DFT results

| formula | symmetry | case | theory | remark | result |
|---|---|---|---|---|---|
| mercury zinc sulfide HgZn₃S₄ | P-4m2 | copper substitutional on mercury, at a (001) biaxial strain of +1.2% (ordered structure's axes), site fraction 1/4 | HSE | - | theoretical largest spacing between adjacent energy levels near the Fermi level 1.926 eV; theoretical HOMO-LUMO energy gap ΔE_HL 0.000 eV; largest local magnetic moment (spin contribution) 0.310 μ_B |
| NiAs-type VP | P63/mmc | (10-10) surface, 13.6 Å film | LDA (VWN) | doubtful: it includes the strain energy of another functional's geometry | specific surface energy 2.04 J/m2 |